AlGaO$_{3}$ [R32], electrons by r²SCAN + spin-orbit coupling -> highest power factor over relaxation time (300 K) 2.4 ×10¹⁰ W/(m K² s), highest power factor over relaxation time (600 K) 6.7 ×10¹⁰ W/(m K² s), highest power factor over relaxation time (900 K) 12 ×10¹⁰ W/(m K² s)
C14 Al$_{2}$Hf [P6$_{3}$/mmc], electrons by r²SCAN + spin-orbit coupling (remark: The undoped crystal's own electrons and holes change the coefficient by 10 μV/K or more up to 10²¹ per cm³ at 300 K, up to 10²¹ at 600 K and up to 10²¹ at 900 K, and the second set's often at heavier doping and lower temperature too. Those values hang on the overlap, and on giving electrons and holes the same relaxation time. HSE06 gives these bands no gap) -> highest power factor over relaxation time (300 K) 9.0 ×10¹⁰ W/(m K² s), highest power factor over relaxation time (600 K) 13 ×10¹⁰ W/(m K² s), highest power factor over relaxation time (900 K) 13 ×10¹⁰ W/(m K² s)